{"formula": "tetragonal NbSnAs", "sg": "P4/nmm, No. 129", "xc": "PBEsol+DMFT", "largest long-lived d-shell local moment in the paramagnetic state [Bohr magnetons]": 0.099, "largest instantaneous d-shell moment m_inst [Bohr magnetons]": 1.734, "quasiparticle mass enhancement": 1.090}
{"formula": "C11b Cr2Al", "sg": "I4/mmm", "xc": "PBEsol+DMFT", "largest long-lived d-shell local moment in the paramagnetic state [Bohr magnetons]": 0.277, "largest instantaneous d-shell moment m_inst [Bohr magnetons]": 1.950, "quasiparticle mass enhancement": 1.337}
{"formula": "Sr2VO3", "sg": "P-3m1", "xc": "PBEsol+DMFT", "remark": "not the ground state", "largest long-lived d-shell local moment in the paramagnetic state [Bohr magnetons]": 2.934, "largest instantaneous d-shell moment m_inst [Bohr magnetons]": 3.006}
{"formula": "rhombohedral FeCoRuGe", "sg": "R-3m, No. 166", "case": "superlattice, 2/2 stacking", "xc": "PBEsol+DMFT", "largest long-lived d-shell local moment in the paramagnetic state [Bohr magnetons]": 2.704, "largest instantaneous d-shell moment m_inst [Bohr magnetons]": 2.884}
{"formula": "monoclinic Ti4GaCuZn6", "sg": "P2/m, No. 10", "case": "superlattice, 1/1 stacking", "xc": "PBEsol+DMFT", "largest long-lived d-shell local moment in the paramagnetic state [Bohr magnetons]": 0.715, "largest instantaneous d-shell moment m_inst [Bohr magnetons]": 1.825, "quasiparticle mass enhancement": 1.572}
{"formula": "trigonal Co2Al2Ge", "sg": "P-3m1, No. 164", "xc": "PBEsol+DMFT", "largest long-lived d-shell local moment in the paramagnetic state [Bohr magnetons]": 0.126, "largest instantaneous d-shell moment m_inst [Bohr magnetons]": 1.330, "quasiparticle mass enhancement": 1.296}
{"formula": "MnFeAl4", "sg": "P4/mmm", "xc": "PBEsol+DMFT", "largest long-lived d-shell local moment in the paramagnetic state [Bohr magnetons]": 1.058, "largest instantaneous d-shell moment m_inst [Bohr magnetons]": 2.087, "quasiparticle mass enhancement": 2.212}
{"formula": "tetragonal Ca2PtRhSi2", "sg": "P-4m2, No. 115", "case": "superlattice, 1/1 stacking", "xc": "PBEsol+DMFT", "largest long-lived d-shell local moment in the paramagnetic state [Bohr magnetons]": 0.050, "largest instantaneous d-shell moment m_inst [Bohr magnetons]": 1.144, "quasiparticle mass enhancement": 1.023}
{"formula": "HgRu2P", "sg": "Cmcm", "xc": "PBEsol+DMFT", "largest long-lived d-shell local moment in the paramagnetic state [Bohr magnetons]": 0.179, "largest instantaneous d-shell moment m_inst [Bohr magnetons]": 1.458, "quasiparticle mass enhancement": 1.274}
{"formula": "Zr2FeZn", "sg": "P4/mmm", "xc": "PBEsol+DMFT", "largest long-lived d-shell local moment in the paramagnetic state [Bohr magnetons]": 0.712, "largest instantaneous d-shell moment m_inst [Bohr magnetons]": 1.839, "quasiparticle mass enhancement": 1.783}
{"formula": "Co2AsTe2", "case": "sheet, two layers, turned 180°, Te over Co", "xc": "PBEsol+DMFT", "largest long-lived d-shell local moment in the paramagnetic state [Bohr magnetons]": 0.093, "largest instantaneous d-shell moment m_inst [Bohr magnetons]": 1.349, "quasiparticle mass enhancement": 1.264}
{"formula": "cubic AlCo2", "sg": "Fd-3m, No. 227", "xc": "PBEsol+DMFT", "largest long-lived d-shell local moment in the paramagnetic state [Bohr magnetons]": 0.365, "largest instantaneous d-shell moment m_inst [Bohr magnetons]": 1.469, "quasiparticle mass enhancement": 1.642}
{"formula": "omega-titanium", "xc": "PBEsol+DMFT", "largest long-lived d-shell local moment in the paramagnetic state [Bohr magnetons]": 0.125, "largest instantaneous d-shell moment m_inst [Bohr magnetons]": 1.696, "quasiparticle mass enhancement": 1.214}
{"formula": "orthorhombic ordered Zr0.5Ti0.5Ge2", "sg": "Amm2, No. 38", "xc": "PBEsol+DMFT", "largest long-lived d-shell local moment in the paramagnetic state [Bohr magnetons]": 0.110, "largest instantaneous d-shell moment m_inst [Bohr magnetons]": 1.628, "quasiparticle mass enhancement": 1.070}
{"formula": "orthorhombic Rh4Co2Al3Pt3", "sg": "Cmmm, No. 65", "case": "superlattice, 1/1 stacking", "xc": "PBEsol+DMFT", "largest long-lived d-shell local moment in the paramagnetic state [Bohr magnetons]": 0.968, "largest instantaneous d-shell moment m_inst [Bohr magnetons]": 1.659, "quasiparticle mass enhancement": 1.692}
{"formula": "tetragonal MnFe2Si", "sg": "P4/mmm, No. 123", "xc": "PBEsol+DMFT", "largest long-lived d-shell local moment in the paramagnetic state [Bohr magnetons]": 2.080, "largest instantaneous d-shell moment m_inst [Bohr magnetons]": 2.680}
{"formula": "Rh2AlGa", "sg": "Fm-3m", "case": "1 + 1 superlattice", "xc": "PBEsol+DMFT", "largest long-lived d-shell local moment in the paramagnetic state [Bohr magnetons]": 0.044, "largest instantaneous d-shell moment m_inst [Bohr magnetons]": 1.141, "quasiparticle mass enhancement": 1.083}
{"formula": "trigonal VMoWSi3C6", "sg": "P3m1, No. 156", "case": "superlattice, 1/1 stacking", "xc": "PBEsol+DMFT", "largest long-lived d-shell local moment in the paramagnetic state [Bohr magnetons]": 0.166, "largest instantaneous d-shell moment m_inst [Bohr magnetons]": 1.744, "quasiparticle mass enhancement": 1.098}
{"formula": "trigonal NiSnSb2", "sg": "P3m1, No. 156", "xc": "PBEsol+DMFT", "largest long-lived d-shell local moment in the paramagnetic state [Bohr magnetons]": 0.115, "largest instantaneous d-shell moment m_inst [Bohr magnetons]": 0.998, "quasiparticle mass enhancement": 1.289}
{"formula": "NbCoNi4", "sg": "F-43m", "xc": "PBEsol+DMFT", "largest long-lived d-shell local moment in the paramagnetic state [Bohr magnetons]": 1.294, "largest instantaneous d-shell moment m_inst [Bohr magnetons]": 1.760, "quasiparticle mass enhancement": 3.193}
{"formula": "orthorhombic TiWMoCo", "sg": "Imm2, No. 44", "xc": "PBEsol+DMFT", "largest long-lived d-shell local moment in the paramagnetic state [Bohr magnetons]": 0.468, "largest instantaneous d-shell moment m_inst [Bohr magnetons]": 1.728, "quasiparticle mass enhancement": 1.414}
{"formula": "trigonal NiPtO4", "sg": "P-3m1, No. 164", "case": "superlattice, 1/1 stacking", "xc": "PBEsol+DMFT", "largest long-lived d-shell local moment in the paramagnetic state [Bohr magnetons]": 0.189, "largest instantaneous d-shell moment m_inst [Bohr magnetons]": 1.236}
{"formula": "quaternary Heusler MnFeCoGa", "sg": "F-43m", "case": "1 + 1 superlattice", "xc": "PBEsol+DMFT", "largest long-lived d-shell local moment in the paramagnetic state [Bohr magnetons]": 3.072, "largest instantaneous d-shell moment m_inst [Bohr magnetons]": 3.341}
{"formula": "cubic TaFe4Zn", "sg": "F-43m, No. 216", "xc": "PBEsol+DMFT", "largest long-lived d-shell local moment in the paramagnetic state [Bohr magnetons]": 0.844, "largest instantaneous d-shell moment m_inst [Bohr magnetons]": 1.927, "quasiparticle mass enhancement": 2.168}
{"formula": "cubic NbCo2", "sg": "Fd-3m, No. 227", "xc": "PBEsol+DMFT", "largest long-lived d-shell local moment in the paramagnetic state [Bohr magnetons]": 0.238, "largest instantaneous d-shell moment m_inst [Bohr magnetons]": 1.752, "quasiparticle mass enhancement": 1.387}